{"formula": "rhombohedral ErHCl(0001) surface", "sg": "R-3m", "case": "outermost layer Cl, subsurface Er", "xc": "r2SCAN+rVV10", "work function [eV]": 3.25}
{"formula": "GaP", "case": "interstitial N (Nᵢ) diffusion, 1- charge state", "xc": "CCSD(T) embedded in RPA+", "remark": "The region's orbitals weren't clearly set apart from the rest in both structures, so the two regions may not be alike", "migration energy for three-dimensional diffusion [eV]": 1.96}
{"formula": "hexagonal Ga₂S₃", "sg": "P6₁", "case": "point defect Sᵢ", "xc": "r2SCAN with HSE06 band edges", "(2+/+) thermodynamic transition level above the valence band edge [eV]": 0.42, "(2+/+) thermodynamic transition level below the conduction band edge [eV]": 2.51, "(+/0) thermodynamic transition level above the valence band edge [eV]": 0.72, "(+/0) thermodynamic transition level below the conduction band edge [eV]": 2.21, "(0/2−) thermodynamic transition level above the valence band edge [eV]": 2.03, "(0/2−) thermodynamic transition level below the conduction band edge [eV]": 0.90}
{"formula": "orthorhombic CaAgSb(210) surface", "sg": "Pnma", "case": "outermost layer Sb, subsurface Ca, from the bulk band edges", "xc": "hybrid DFT (HSE06)", "valence band maximum below the vacuum level [eV]": 3.78}
{"formula": "Ti8C4O3", "sg": "C2/m", "xc": "DFT (r2SCAN)", "mean atomic volume [Å3/atom]": 10.5}
{"formula": "Laves phase Mg₂Cu₃Si", "case": "dilute P impurity", "xc": "DFT (r2SCAN)", "remark": "it replaces Si; with a chemical potential of -0.85 eV for the replaced atom", "enthalpy of dissolution of the solute from its elemental form [eV]": -1.00}
{"formula": "orthorhombic ScIrGe(001) surface", "sg": "Pnma", "case": "outermost layer Sc, subsurface Ge", "xc": "DFT (r2SCAN)", "work function [eV]": 3.14}
{"formula": "NiMnₓRh₁₋ₓF₆ (x = 0.5)", "sg": "R-3", "case": "substitutionally disordered alloy", "xc": "hybrid DFT (HSE06)", "calculated E_gap [eV]": 2.16}
{"formula": "MnₓPd₁₋ₓNiAs (x = 0.222)", "sg": "P-62m", "case": "substitutionally disordered alloy", "xc": "DFT (r2SCAN)", "mean atomic volume [Å3/atom]": 13.7}
{"formula": "W", "case": "migration of the Ti_W–V_W pair", "xc": "DFT (r2SCAN)", "migration barrier in all three dimensions [eV]": 1.93, "highest saddle-point energy for solute jumps [eV]": 1.31, "Qd [eV]": 5.64, "E_form(vacancy) [eV]": 3.67, "Eb (solute–vacancy, positive = attractive) [eV]": -0.04}
{"formula": "hexagonal LaHAt₂", "sg": "P6₃/mmc", "xc": "r2SCAN+rVV10", "mean atomic volume [Å3/atom]": 31.6}
{"formula": "tetragonal K₂FeP₂O₇", "sg": "P-42₁m", "case": "point defect V_O⁰, site 4e at 0.36 0.86 0.77, O-rich", "xc": "r2SCAN+U", "net moment change [Bohr magnetons]": 0.0}
{"formula": "orthorhombic MgNi₂O₃(010) surface", "sg": "Immm", "case": "outermost layer MgNi₂O₃, subsurface MgNi₂O₃", "xc": "r2SCAN+U", "out-of-plane displacement of outer oxygen atoms (positive away from the slab centre) [angstrom]": 0.00, "out-of-plane displacement of outer nickel atoms (positive away from the slab centre) [angstrom]": -0.03, "out-of-plane displacement of outer magnesium atoms (positive away from the slab centre) [angstrom]": -0.06}
{"formula": "BaCuSeF", "sg": "P4/nmm", "case": "Ni on Cu's site", "xc": "r2SCAN with HSE06 band edges", "(+/0) thermodynamic transition level above the valence band edge [eV]": 0.78, "(+/0) thermodynamic transition level below the conduction band edge [eV]": 1.77, "(0/−) thermodynamic transition level above the valence band edge [eV]": 1.51, "(0/−) thermodynamic transition level below the conduction band edge [eV]": 1.04}
{"formula": "ScZrN2", "sg": "P4/mmm", "case": "dilute Cu solute", "xc": "DFT (r2SCAN)", "remark": "it replaces Sc; with a chemical potential of -3.49 eV for the replaced atom", "enthalpy of dissolution of the solute from its elemental form [eV]": 1.35}
{"formula": "Sr₂V₀.₆₂₅Sn₀.₃₇₅O₄", "sg": "I4/mmm", "case": "substitutionally disordered alloy", "xc": "hybrid DFT (HSE06)", "calculated E_gap [eV]": 2.69}
{"formula": "rhombohedral NiF₃(10-11) surface", "sg": "R-3", "case": "outermost layer half a plane of Ni, subsurface F", "xc": "r2SCAN+U", "remark": "The electron affinity lies outside the usual range, so it may be wrong", "out-of-plane displacement of outer nickel atoms (positive away from the slab centre) [angstrom]": -1.61}
{"formula": "chalcopyrite MgGeP₂", "case": "point defect Sb_Ge", "xc": "DD-RSH-CAM", "(+/0) thermodynamic transition level above the valence band edge [eV]": 1.91, "(+/0) thermodynamic transition level below the conduction band edge [eV]": 0.32, "(0/−) thermodynamic transition level above the valence band edge [eV]": 2.04, "(0/−) thermodynamic transition level below the conduction band edge [eV]": 0.19}
{"formula": "cubic Ni₂₀Ga₃B₆", "sg": "Fm-3m", "case": "dilute V impurity", "xc": "DFT (r2SCAN)", "remark": "it replaces Ga", "solution enthalpy at the solid solubility limit [eV]": -0.31, "ΔV [Å³ per solute atom]": -0.8}
{"formula": "rhombohedral BaZr(BO₃)₂", "sg": "R-3", "case": "point defect F_O, in the growth that favours it most", "xc": "r2SCAN with HSE06 band edges", "ΔEf(q = +1) with the Fermi energy at the VBM [eV]": -2.61, "ΔEf(q = 0) with the Fermi energy at the VBM [eV]": 2.60, "ΔEf(q = -1) with the Fermi energy at the VBM [eV]": 6.89}
{"formula": "HfW2O8", "sg": "P-3m1", "xc": "r2SCAN+rVV10", "mean atomic volume [Å3/atom]": 15.4}
{"formula": "orthorhombic Cs₂MgCl₄(001) surface", "sg": "Pnma", "case": "outermost layer Cs, subsurface 2 Cl", "xc": "r2SCAN+rVV10", "filled surface-state level above Ev [eV]": 0.22, "mean tensile surface stress (τ11 + τ22)/2 [N/m]": 0.1}
{"formula": "rhombohedral LaMg₃Bi₃", "sg": "R-3", "case": "point defect Ni_Mg, in the growth that favours it most", "xc": "r2SCAN+rVV10 with HSE06 band edges", "ΔEf(q = +3) with the Fermi energy at the VBM [eV]": 2.58, "ΔEf(q = +1) with the Fermi energy at the VBM [eV]": 1.83, "ΔEf(q = 0) with the Fermi energy at the VBM [eV]": 1.72, "ΔEf(q = -1) with the Fermi energy at the VBM [eV]": 2.07, "ΔEf(q = -2) with the Fermi energy at the VBM [eV]": 3.00}
{"formula": "trigonal BaSrNi₃", "sg": "P3m1", "xc": "r2SCAN+rVV10", "exfoliation energy per unit area [meV Å⁻²]": 48.1, "exfoliation energy per atom [meV atom⁻¹]": 140, "single-layer electronic density of states at the Fermi energy [per eV per atom]": 0.76, "vacuum level shift ΔE_vac across the layer [eV]": 0.35, "net moment μ_net of the free-standing layer [μB per formula unit]": 1.16}